Computed values

cubic Y$_{4}$RuIn$_{3}$ (space group Im-3m) by r2SCAN meta-GGA → current spin polarisation (positive for majority spin) 0.00 %, ħω_p (minimum over directions) 2.94 eV, plasma frequency maximized over polarization directions 2.94 eV, resistivity scaling figure of merit ρ$_{0}$ × λ 19.8 10⁻¹⁶ Ω m², ρλ along the best axis 19.8 10⁻¹⁶ Ω m², resistivity–mean free path product along the least favorable axis 19.8 10⁻¹⁶ Ω m²
hexagonal Ta$_{5}$Si$_{3}$N (space group P6$_{3}$/mcm) by r2SCAN meta-GGA → current spin polarisation (positive for majority spin) 0.00 %, ħω_p (minimum over directions) 3.27 eV, plasma frequency maximized over polarization directions 4.59 eV, resistivity scaling figure of merit ρ$_{0}$ × λ 18.2 10⁻¹⁶ Ω m², ρλ along the best axis 12.0 10⁻¹⁶ Ω m², resistivity–mean free path product along the least favorable axis 24.6 10⁻¹⁶ Ω m²